DFT results

Task: estimate the RPA@r2SCAN result for Os3As2 [P-3m1] (remark: doubtful: it includes the strain energy of another functional's geometry).
Answer: formation energy 0.5 eV per atom

Task: estimate the PET-OMAD-S (machine-learned potential) result for Al3InPAsSb2 [Amm2] (in the Al3GaPAsSb2 lattice) (remark: without LO-TO splitting).
Answer: highest zone-center phonon 410 cm⁻¹